DFT results

BaCaY₄O₈ (F4̄3m) / LDA / mean electron mass: 0.45 m_e
K₂ScInO₄ (P2/m) / TASK / mean electron mass: 0.50 m_e
CsRbSn₂Br₆ (R32) / PBEsol / mean electron mass: 0.23 m_e
LiCuGa₂Se₄ (I4̄) / vdW-DF / mean electron mass: 0.12 m_e
Pb2SnBr6 (R-3m) / r2SCAN+rVV10 / mean electron mass: 0.45 m_e
ordered La₂Se₂.₅S₀.₅ (Pm) / TPSS / mean electron mass: 0.51 m_e
ZnTiF₆ (Fm3̄m) / PBEsol+U (remark: doubtful) / mean electron mass: 6.47 m_e
Cd₂SnSiP₄ (I4̄) / PBEsol / mean electron mass: 0.11 m_e